[r2SCAN meta-GGA] monoclinic HfO2, hydrogen in an interstitial position complexed with sulfur incorporated on the oxygen sublattice, charge +1, on the O site with 3 Hf at 2.04 to 2.14 Å: Bader charge of Hf (one atom 4.2 Å from the defect's centre) = 2.56 e, Bader charge of O (one atom 4.4 Å from the defect's centre) = -1.34 e, Bader charge of Hf (one atom 4.4 Å from the defect's centre) = 2.64 e, Bader charge of O (one atom 6.1 Å from the defect's centre) = -1.33 e
[r2SCAN meta-GGA] TiN(001)/a-HfO2/TiN(001) stack with 5.2 extra O atoms per nm², Hf atom (bonded to 5 O at 1.88 to 2.15 Å; bonded to the added O; 3.4 Å into the amorphous HfO2 from the electrode's outer plane) at interstitial O (4.3 Å into the amorphous HfO2 from the electrode's outer plane) in a stack (remark: one small model of the interface; the stack has a lower, rebuilt form; includes a wider rearrangement of the stack; atoms move off their sites): Bader charge of Hf (ground state) = 2.66 e, gain of electrons on the atom with a core hole (in the bands within about 1 eV of the Fermi level) = 0.04
[r²SCAN on r²SCAN+rVV10 geometries] α-quartz SiO2(0001) with 9.7 geminal silanols per nm², Hf atom (bonded to 4 Cl, and to 2 O of the surface) of intact adsorbed HfCl4, coverage 0.70 per nm²: Bader charge of Hf (ground state) = 2.45 e, Bader charge of Hf (with the core hole, counting its charge) = 2.48 e, adsorbate's gain of Bader electrons with the core hole (which overstates the charge transfer) = 0.17